First-principles data

1. Nb4GaGe [P4/mcc], (101) surface, 4.0 Å film: PET-OMAD-S (machine-learned potential) surface energy 2.09 J/m2
2. LaTaSi₃ [P6₃/mmc, hexagonal], (112̄0)-oriented surface, 12.4 Å thick film: PET-OMAD-S (machine-learned potential) surface energy 1.63 J/m2
3. Sr₂ZnPBi [Cmc2₁, orthorhombic], (110)-oriented surface, 8.5 Å thick film: DFT (PBEsol) surface energy 0.73 J/m2
4. Mn₂CrGeN [I4/mcm, tetragonal], (100)-oriented surface, 10.3 Å thick film: r2SCAN meta-GGA (remark: doubtful) surface energy 1.14 J/m2